Simulation summary

Calculations on a neutral H interstitial in RbScHgBr6 in P312 (27-atom cell, from the pure elements) with LAK (remark: doubtful: it includes the strain energy of another functional's geometry) yield a defect formation energy of 1.43 eV.
Calculations on a neutral vacant P site (VP) in rhombohedral YZrPSe in R3m (28 atoms per supercell, pure elements as reference) with PBEsol yield a defect formation energy of 4.18 eV.
Calculations on a neutral vacant As site (VAs) (5-fold site) in tetragonal Sr₂Cu₄GeAs₃ in P4̄m2 (30 atoms per supercell, pure elements as reference) with N12 (remark: doubtful: it includes the strain energy of another functional's geometry) yield a defect formation energy of 2.77 eV.
Calculations on a neutral As antisite on the Ga site (AsGa) (site 7 of 7) in monoclinic Ga₇P₄As₃ in Cm (42 atoms per supercell, pure elements as reference) with PBEsol yield a defect formation energy of 2.30 eV.
Calculations on a neutral native S interstitial (Sᵢ) in orthorhombic Tl₂Au₄S₃ in Pmmn (36 atoms per supercell, pure elements as reference) with MACE-MPA-0+D3(BJ) (machine-learned potential) yield a defect formation energy of 0.67 eV.
Calculations on the neutral Xe interstitial (Xeᵢ) in tetragonal HfZrGe₂As₂ in P4mm (24 atoms per supercell, pure elements as reference) with HSE06 (remark: doubtful: it includes the strain energy of another functional's geometry) yield a defect formation energy of 8.50 eV.
Calculations on a neutral vacant Ge site (Va_Ge) in tetragonal TiVGe in I4/mmm (30 atoms per supercell, pure elements as reference) with LDA (remark: doubtful: it includes the strain energy of another functional's geometry) yield a defect formation energy of 4.22 eV.
With HSE06+D3(BJ), we obtain for a neutral vacant Pt site (VPt) in trigonal ZrTa₂Pt₂Se₁₀ in P3̄m1 (45 atoms per supercell, pure elements as reference) (remark: doubtful: it includes the strain energy of another functional's geometry) a defect formation energy of 3.87 eV.